First-principles data

OSG (SiCOH) with two methyl groups per three Si atoms (modeled as Si27C18O45H54), reaction Si-O + H2 → Si-H + H-O of one molecule with one Si-O bond, for one reaction site picked to give a low-energy product, where O joining 2 Si at 140° is displaced from Si bonded to 3 O and 1 C, breaking a 1.63 Å bond by rev-vdW-DF2 on r²SCAN+rVV10 geometries (remark: the same calculation in r2SCAN+rVV10 missed its lab check on reaction energies; the glass is a bond-switching model) → overall reaction energy from the free gas molecule and guest-free glass to the product (negative if downhill) 0.80 eV
electron-impact ion-pair formation from gas-phase PdF4 giving PdF3⁺ and F⁻ by CCSD(T)//ωB97X-D3(BJ) (remark: not checked against measurements; a ground state's spin is unsure) → thermochemical threshold Eth(0 K) 10.45 eV
Si0.5Ge0.5 (001) 2x1, clean, fully strained to Si, in-plane strain −2.0%, reaction Si2H6(g) → Si2H5* + H* (dissociative adsorption) at the two atoms of one dimer (bare Si and bare Si), 2.36 nm² surface cell by HSE06-D3(BJ)//r²SCAN+rVV10 (remark: r2SCAN+rVV10 missed its lab check on barriers; one random arrangement of the alloy) → ΔE‡ (from the adsorbed state) 0.19 eV, relative energy of the transition state (zero = separated reactants) -0.58 eV, reverse activation energy 2.11 eV, overall energy barrier (largest rise from any state to a later one) 0.19 eV
hcp Ru(10-11) with a flat, clean surface, cut with its top layer 1.71 Å above the next, primitive surface cell by r²SCAN + Boltzmann transport (remark: this method missed its lab check) → degree of diffuse electron scattering, 1 - p (0 when purely specular) 0.435, resistivity size-effect coefficient per surface, Δρ × t, thick-film limit, average over current directions 3.92 μΩ cm nm, resistivity size-effect coefficient per surface, Δρ × t, thick-film limit, transport along [1-210] 3.68 μΩ cm nm, resistivity size-effect coefficient per surface, Δρ × t, thick-film limit, transport along [10-1-2] 4.16 μΩ cm nm, non-specularity 1 − p of electron scattering, unrelaxed geometry (0 if specular) 0.470, (ρ − ρ_bulk)·d per surface of a thick film in the fully diffuse limit 9.01 μΩ cm nm
a-Al2O3 with a surface OH coverage of 7.2 per nm², reaction O-H* + WCl5 → O-WCl4* + HCl at a full inhibitor layer of acetylacetone (enol) (bound by Hacac + OH* → C5H7O2* + H2O; 3.6 per nm²), 1.11 nm² supercell by r²SCAN+rVV10 (remark: a surface atom is drawn up, over an unknown barrier; an unconfirmed saddle; one patch of a glass that a learned potential made; the slab has a lower form) → TS bond length of the reacting H–Cl pair 1.43 angstrom, TS bond length of the reacting W–O pair 1.89 angstrom, TS bond length of the reacting O–H pair 1.41 angstrom, TS bond length of the reacting W–Cl pair 2.68 angstrom
amorphous InGaZnO4 with a low mass density of 4.75 g cm⁻³, O atom (bonded to 1 In and 2 Ga; to 1 In, 2 Ga and 1 Zn without the defect; 3.22 Å from the defect) at interstitial H (charge -1; as a hydroxyl; nearest metals In at 2.5 Å, Zn at 2.5 Å, In at 2.8 Å, Ga at 2.9 Å and In at 3.0 Å) by HSE06 on r²SCAN geometries (remark: such values missed their lab check; a learned potential made the glass; metals trap two of the electrons, and in HSE06 such forms are almost never as stable as charge +1) → ¹⁷O quadrupolar coupling constant C_Q -3.80 MHz
vacancy of N in free-standing monolayer h-BN by HSE06 hybrid DFT (remark: not checked against measurements) → formation energy for charge state q = 0, with N2 gas as the source 8.00 eV, formation energy of the neutral defect under B-rich conditions 5.33 eV, formation energy of the neutral defect under N-rich conditions 8.00 eV
oxidation of the Si–Si bond in the silicon cluster model SiH2(OH)–SiH(SiH3)2 by aqueous peracetic acid, extra explicit H2O: 3, etchant: 1 mol/L, reaction type: multistep oxidation by ωB97M-V/C-PCM//B3LYP-D4 (remark: this method missed its lab check) → G_rel of the reactant complex (RC) at 25 °C, with the infinitely separated reactants set to zero 31.0 kJ/mol, ΔG(INT1, adduct) at 25 °C relative to separated reactants 78.1 kJ/mol, Gibbs energy ΔG of the 2nd intermediate (addition complex) relative to the infinitely separated reactants at 25 °C 40.7 kJ/mol, Gibbs energy of the third transition state relative to the separated reactants (Si-O forms, Si-Si breaks, O-O breaks and 2 H transfers, 25 °C) 89.3 kJ/mol, product-complex free energy at 25 °C, referenced to the free reactants -493.5 kJ/mol
amorphous oxide of Ga and Zn in the atomic ratio 1:2, Ga atom (neighbours O at 1.83, 1.85 and 1.88 Å; nearest metal Zn at 2.68 Å; 3.48 Å from the defect) with the most spin in its sphere at an O vacancy holding one H (charge 0; as H on metal; the missing O was bonded to 2 Ga and 2 Zn; nearest metals Ga at 1.8 Å, Zn at 2.6 Å, Zn at 2.8 Å, Zn at 3.3 Å and Ga at 3.4 Å) by HSE06 on r²SCAN geometries (remark: not checked against measurements; a learned potential made the glass; this method's Ga and In couplings were 30 to 70% too small in two measured radicals; the isotropic part lacks core polarization; this form is never the stable one in HSE06) → isotropic hyperfine parameter for ⁶⁹Ga 1528 MHz, ⁶⁹Ga principal HFCC (smallest in magnitude) 1453 MHz, intermediate-magnitude ⁶⁹Ga A-tensor principal component 1455 MHz, ⁶⁹Ga HFC tensor principal value of greatest magnitude 1677 MHz
polar orthorhombic (Pca21) Hf0.5Zr0.5O2, (111) film at +2% biaxial strain, one quasi-random Hf16Zr16O64 cell, single domain, axis 1 the long one and 3 along the polarization as counted from fluorite by DFT (PBEsol) (remark: not checked against measurements) → stiffness tensor element c44 80 GPa, stiffness tensor element c55 70 GPa, stiffness tensor element c66 110 GPa
Si dangling bond (backed by two Ge and one O) with Sb in place of the Si near the interface of HfO2/SiO2 on Si0.75Ge0.25(001) strained to Si, 0.4 Å deep in Si0.75Ge0.25 from interface 4, the bottom (001) face of Si0.75Ge0.25 in contact with SiO2 by HISS (remark: one site in one model; not checked against measurements) → passivation reaction energy (negative if exothermic) exchanging atoms with rhombohedral Sb and Si (Fermi level at mid-gap of Si0.75Ge0.25) -0.02 eV
surface reaction SiICH2CHCH2* → SiCH2CHCH2* + I* on the Ni-terminated δ-Ni2Si(100) surface (axes b < a < c) by RPBE//rev-vdW-DF2 (remark: not checked against measurements) → reaction energy with each species adsorbed separately -0.58 eV
product complex of the gas-phase protolysis Ni(acac)2 + HCl → Ni(acac)Cl + Hacac, triplet; Hacac: acetylacetone (enol), acac: acetylacetonate by PBE0-D3(BJ)//ωB97X-D3(BJ) (remark: not checked against measurements; a ground state's spin is unsure) → enthalpy change from the free reactants at 298 K -64.2 kJ/mol
gas-phase dissociation Fe(CO)3(NMe3)⁺ → Fe(CO)2(NMe3)⁺ + CO by ωB97M-V//ωB97X-D3(BJ) (remark: not checked against measurements; far from the other functionals; a ground state's spin is unsure) → ΔE of dissociation at 0 K 0.96 eV
amorphous Si3N4 with 4.3 NH2 and 4.3 NH per nm², reaction N-H* + Si2H6 → N-SiH2(SiH3)* + H2, 1.16 nm² cell, gas at 10 Pa by transition-state theory on HSE06-D3(BJ)//r²SCAN+rVV10 (remark: r2SCAN+rVV10 missed its lab check on sticking probabilities; a lower path may exist; its edge-sharing tetrahedra may be unusually reactive; one patch of a glass that a learned potential made; the slab has a lower form) → Arrhenius parameter Ea for the rate constant from the adsorbed state at 250 °C 1.24 eV, log10 of the forward rate constant from the adsorbed state (s⁻¹) at 250 °C -0.5, log10 of the rate constant of the reverse reaction in s⁻¹ at 250 °C -5.0, log10 of the reactive sticking coefficient at 250 °C -11.2
wurtzite GaN doped with 37.5% Sc on the cation sites, stress-free, Ga30Sc18N48 SQS supercell, one configuration by r²SCAN+rVV10 → mean Ga charge state from Bader partitioning, positive for electron loss 1.64 e, mean Sc charge state from Bader partitioning, positive for electron loss 1.89 e, mean N charge state from Bader partitioning, positive for electron loss -1.73 e